AlₓGa₁₋ₓN (x = 0.125)/GaN heterojunction, pseudomorphic on AlN(0001) by HSE06+SOC (remark: this method failed a lab check: barrier for holes) => hole barrier from Al₀.₁₂₅Ga₀.₈₇₅N into GaN -0.117 eV
VFeSb (F4̄3m) by DFT (r2SCAN) => epitaxial strain on InP(001) at the optimal symmetry-conserving lattice match 0.9 %, MCIA on InP(001) (mismatch ≤ 2%) 17 Å², misfit strain ε on the InP(001) substrate (optimal simple match with symmetry preserved) 0.86 %, in-plane strain for the best simple epitaxial match to (001)-oriented InP 0.9 %
HfSiS(001) deposited on RbCl(100) by r²SCAN+rVV10 => minimum atom–atom distance between film and substrate 3.51 Å, potential step due to the interface dipole 0.167 eV
P63/mmc Zn(0001) on R-3m KErS2(0001), fit 2 by r²SCAN+rVV10 (remark: this method failed a lab check: work of separation) => interface separation energy 0.298 J/m2
Pd(111) deposited on PdF₄(100) by r²SCAN+rVV10 => minimum atom–atom distance between film and substrate 2.05 Å, potential step due to the interface dipole -4.91 eV
TaVO₅(100) covered by Gd₂BiO₂(101) by r²SCAN+rVV10 with HSE06 band edges (remark: this method failed a lab check: a barrier's change between two metals on one substrate; 4f levels left out) => Schottky barrier Φn 0.0767 eV, Schottky barrier Φp 3.42 eV
I23 Bi12GeO20(100) on P21 HfZrO4(001) [ferroelectric hafnia (100)] by r²SCAN+rVV10 => interface separation energy 1.37 J/m2, minimum atom–atom distance between film and substrate 2.02 Å, potential step due to the interface dipole -1.12 eV
Ca₃BN₃(110) deposited on Rb₂Se(111) by r²SCAN+rVV10 => interface separation energy 0.361 J/m2, minimum atom–atom distance between film and substrate 2.90 Å, potential step due to the interface dipole 1.65 eV
SiGe(001) contacted by Rh₂Ge by DFT (r2SCAN) => specific interface energy γi -0.142 J/m2
Ga₃Zr on a HfO₂ substrate by DFT (r2SCAN) (remark: a learned potential made the glass; this method failed a lab check: effective work function on HfO₂) => effective work function (EWF) 3.78 eV
R-3 CaSnF6(01-12) on P63mc InN(10-10) by r²SCAN+rVV10 => interface separation energy 0.822 J/m2, minimum atom–atom distance between film and substrate 2.20 Å, potential step due to the interface dipole 0.136 eV
CaF₂(111) covered by ZrAl₃(001) by r²SCAN+rVV10 with HSE06 band edges (remark: this method failed a lab check: a barrier's change between two metals on one substrate) => Schottky barrier Φn 2.48 eV, Schottky barrier Φp 7.01 eV